Calculated properties

r²SCAN+rVV10, averaged at 300 K run on ZnSeO4 in Pnma finished: mean hole mass = 2.88 mₑ
r²SCAN, averaged at 300 K, over all directions run on SiC in Pnma finished: mean hole mass = 1.22 mₑ [experiment: SiC (phase not stated): hole mass 1 m_e (mean value)]
r²SCAN, averaged at 300 K, over all directions run on Bi3GaO6 in Cmc21 finished: mean hole mass = 2.91 mₑ
r²SCAN+rVV10, averaged at 300 K run on CdMg₁₁O₂₄Zn₁₂ in Pm, No. 6 finished: mean hole mass = 3.61 mₑ